{"formula": "thermal ALD of Ni2Al3 on Al-terminated Ni2Al3(10-11) using NiCp(NO) and Al(C2H5)3 dosed in that order", "case": "doses: 10 Pa for 2 s then 100 Pa for 10 s, with 5 s purges", "xc": "a mean-field microkinetic model on rev-vdW-DF2 (worse than guessing on published processes)", "remark": "this model missed its lab check; growth from the precursor alone may be false; the model has no sink for the precursor's carbon, so any that stays limits growth; no growth of Ni2Al3, with solid C favoured; that may be false, as this functional puts deposition too far uphill", "net Al growth per cycle at 200 °C [atoms/nm²]": 0.00, "net Ni growth per cycle at 200 °C [atoms/nm²]": 0.00}